Simulation summary

Q: What does WC give for GaAlO₃ (space group Pm-3m, no. 221)?
A: The mean atomic volume is 9.6 Å³ per atom.

Task: estimate the GFN1-xTB (tight binding) result for SnSi3 (space group Fmm2).
Answer: mean atomic volume 25.4 Å³ per atom